DFT results

According to r2SCAN, IrScYO6 in P-31c has a mean local plus induced spin moment per Ir atom of 2.83 Bohr magnetons.